First-principles data

crystal & symmetry & case & theory & remark & result \\
\hline
bare Al(111) & - & surface Al atom (bonded to 9 Al, and to Ru of the adsorbate; 0.1 Å above the adsorbate-free surface's top heavy atom) beside the adsorbed product of the step RuCp2 → Ru(C5H5)* + C5H5*, coverage 0.91 per nm² & r2SCAN on r2SCAN+rVV10 geometries & the product may have lower forms & ground-state partial charge on Al from Bader analysis 0.69 e; QTAIM charge of Al in the presence of the core hole, including the hole's charge -0.80 e \\
hydroxylated cubic bixbyite Y2O3(111) (3.1 bridging OH/nm²) & - & Al atom (in C2H6Al; bonded to 2 C, and to 2 O of the surface) of the adsorbed product of the step O-H* + AlMe3 → O-AlMe2* + CH4, at a coverage of 0.52/nm² & r2SCAN on r2SCAN+rVV10 geometries & the product may have lower forms & ground-state partial charge on Al from Bader analysis 2.37 e; QTAIM charge of Al in the presence of the core hole, including the hole's charge 2.59 e; Bader electrons gained by the adsorbate upon core-hole creation (overestimates the charge transfer) 0.27 \\
sapphire (Al2O3) & - & Re_{Al}, charge +4, atom: Al with 6 O at 1.76 to 2.20 Å, 2.9 Å from the defect & r2SCAN & - & ground-state q_Bader(Al) 2.50 e; defect-induced change in the Bader charge on aluminum -0.01 e \\
Si(100)-(2×1), with one F on each dimer atom & - & Al atom (bonded to 2 C and Cl, and to F of the surface) of intact adsorbed AlMe2Cl, coverage 0.85 per nm² & r2SCAN on r2SCAN+rVV10 geometries & at best metastable, as a reacted form is lower & ground-state partial charge on Al from Bader analysis 2.32 e; QTAIM charge of Al in the presence of the core hole, including the hole's charge 2.42 e; Bader electrons gained by the adsorbate upon core-hole creation (overestimates the charge transfer) 0.15 \\
2H-AlN & - & Li_{Al}–Va_{N} center, q = -1 & r2SCAN & the vacancy's electrons may be shared out unevenly & Al Bader charge averaged over 2 atoms located 3.6 Å from the center of the defect 2.40 e; Al Bader charge averaged over 2 atoms located 3.8 Å from the center of the defect 2.40 e \\
GaN & P63mc & cleavage through a sheet of Al on Ga sites in the (10-10) plane, wurtzite (B4), planar density of Al: 1.51 at./nm² (1 per 4 planar primitive cells), electrically neutral cell, cut through the 1.84 Å interlayer gap, termination: Ga and N on both sides, Al on the relaxed post-cleavage surface & r2SCAN & - & net Bader charge of aluminum 2.41 e; d_min(Al-N) 1.835 Å; z(Al) − z(topmost host atom) -0.84 Å \\
amorphous Al2O3 between W(110) electrodes with 6.2 more O per nm² & - & Al atom (bonded to 4 O at 1.75 to 1.91 Å and 1 F at 1.81 Å; bonded to the added F; 3.0 Å into the amorphous Al2O3 from the electrode's outer plane) at F on O's site (1.8 Å into the amorphous Al2O3 from the electrode's outer plane) in a stack & r2SCAN & one small model of the interface; the stack has a lower, rebuilt form; includes a wider rearrangement of the stack; atoms move off their sites & Bader partial charge q of aluminum (ground state) 2.59 e; electron gain on the core-hole atom in bands within about 1 eV of the Fermi level 0.02 \\
rutile (TiO2) & - & Al_{Ti}–F_{O} center, charge 0, atom: Al with 5 O at 1.87 to 1.94 Å and 1 F at 1.91 Å, part of the defect & r2SCAN & - & ground-state q_Bader(Al) 2.53 e \\
hydroxyl-terminated hexagonal La2O3(0001) with a surface OH density of 10.0 nm⁻² & - & Al atom (in C4H10AlO; bonded to O and C, and to 2 O of the surface) of the adsorbed product of the step O-H* + AlMe2(OiPr) → O-AlMe(OiPr)* + CH4, at a coverage of 0.83/nm² & r2SCAN on r2SCAN+rVV10 geometries & one of several forms of this termination; the surface is metastable, as it has a lower form; the product may have lower forms; a little less sure, as it converged slowly & QTAIM charge of Al in the presence of the core hole, including the hole's charge 2.74 e; Bader electrons gained by the adsorbate upon core-hole creation (overestimates the charge transfer) 0.30 \\
Al interstitial in a-GeSe & - & charge state +2, averaged over cells & r2SCAN & a learned potential made the glass; charge or spin leaves the guest in some cells & Bader charge of aluminum (Al) at the saddle point of the diffusion hop 2.13 e; net spin moment at the transition state of migration 1 μ_B; NN distance of Al (migration transition state, TS) 2.32 Å; E_strain of the glass (transition state of migration) 2.96 eV \\
monoclinic ZrO2 & - & Al_{Zr}–Hf_{Zr} center, charge -1, atom: Al with 6 O at 1.86 to 2.13 Å, part of the defect & r2SCAN & - & ground-state q_Bader(Al) 2.52 e \\
Ni2Si & Pnma & interstitial Al diffusion, cell setting with b < a < c & r2SCAN & - & Bader charge on Al at the saddle point 2.18 e; m_Al at the TS 0 μ_B; relaxation volume ΔV_rel at the transition state 22.9 Å^3; closest Al-Ni contact in the saddle-point configuration 2.16 Å; closest Al-Si contact in the saddle-point configuration 2.33 Å \\